Simulation summary

- 4H-silicon carbide, S dopant on a C site neighboring a N interstitial defect (S_C–N_i), 4H polytype, charge 0, spin 1/2, on the hexagonal site of C, about C1 symmetry, nucleus: N with 1 S at 1.59 Å and 2 Si at 1.71 to 1.73 Å, part of the defect, 3.07 Å from the atom with the most spin: PBEsol on HSE06 geometries (remark: this charge is never the stable one; the sign means little, as η is near 1) quadrupole coupling eQVzz/h of ¹⁴N 3.13 MHz
- wurtzite AlN [P63mc], Os on Al's site, charge +2, spin 1/2, about Cs symmetry, nucleus: N with 3 Al at 1.95 to 1.96 Å and 1 Os at 2.01 Å, 2.01 Å from the atom with the most spin: r2SCAN on HSE06 geometries quadrupole coupling eQVzz/h of ¹⁴N 2.56 MHz, net spin on the atom (in its Voronoi cell) 0.058 electrons
- gallium(III) nitride (GaN), Ca dopant on a Ga site neighboring a Cd dopant on a Ga site (CaGa–CdGa), charge -1, spin 1/2, about Cs symmetry, nucleus: N with 4 Ga at 1.93 to 1.96 Å, 2.91 Å from the atom with the most spin, mean of 2 alike: r2SCAN on HSE06 geometries quadrupole coupling eQVzz/h of ¹⁴N 0.31 MHz, net spin on the atom (in its Voronoi cell) 0.040 electrons
- c-boron nitride, O dopant on a N site neighboring a vacant B site (ON–VB), charge -1, spin 1/2, about Cs symmetry, nucleus: N with 4 B at 1.56 to 1.59 Å, 2.44 Å from the atom with the most spin, mean of 2 alike: r2SCAN on HSE06 geometries quadrupole coupling eQVzz/h of ¹⁴N 0.13 MHz, net spin on the atom (in its Voronoi cell) 0.039 electrons